Computed values

Calculations on C2 Fe2 Tb1 (I4/mmm) with r²SCAN yield an average volume per atom of 11.2 Å3/atom.
With r²SCAN, we obtain for Al2 Ga2 Sr1 (I4/mmm) an average volume per atom of 20.9 Å3/atom.